Computed values

Compound; Case; Functional; Remark; Solute segregation energy from its most stable site in bulk Cu to the most favourable segregation site (negative for exothermic segregation) [eV]
Ag at the Σ7 (111) twist grain boundary in fcc Cu; 0.86 solute atoms per nm²; r2SCAN meta-GGA; this method missed its lab check; -0.18